Calculated properties

[RPBE ΔSCF on r2SCAN+rVV10 geometries] adsorbate-free Ru(0001), surface Ru atom (bonded to H and 9 Ru, and to C of the adsorbate; 0.1 Å above the adsorbate-free surface's top heavy atom; one of 2 alike) beside the adsorbed product of the step Me* → CH2* + H* (earlier: Me is adsorbed alone), at a coverage of 0.99/nm² (remark: the product may have lower forms): ruthenium 3d5/2 electron binding energy below the Fermi level after calibration against a single experimental peak = 279.81 eV, XPS chemical shift of Ru 3d5/2 from the substrate component = -0.19 eV